The reaction C(CH3)3* → H* + CH2C(CH3)2(g) (β-hydride elimination; the group's β H atom goes to the In atom that bore the alkyl) at two bonded surface atoms (In-C(CH3)3 and bare P) on otherwise clean InP(111)A-2×2 (1.80 nm² cell) was studied in r2SCAN+rVV10 (remark: the saddle covers only part of the step), where its R(H-In) in the transition-state geometry, new bond equals 1.84 Å, its transition-state interatomic distance of the C–H bond broken in the reaction equals 1.83 Å, its TS bond length of the shorter of the two In–C bonds that are cleaved equals 3.65 Å, its transition-state interatomic distance of the In–C bond broken in the reaction, larger of two values equals 4.13 Å and its lower bound on the imaginary frequency of the transition state equals 724 1/cm.